DFT results

We ran HSE06 ΔSCF on r²SCAN geometries on a-InGaZnO (In:Ga:Zn = 2:1:3) (defect-free, quenched sample 7) (remark: such values missed their lab check; a learned potential made the glass) and found that its change in the mean binding-energy difference O 1s less In 3d (relative to crystalline In2O3) is 0.01 eV, its change in the mean binding-energy difference O 1s less Ga 2p (relative to crystalline β-Ga2O3) is -0.24 eV and its change in the mean binding-energy difference O 1s less Zn 2p (relative to crystalline ZnO) is -0.29 eV.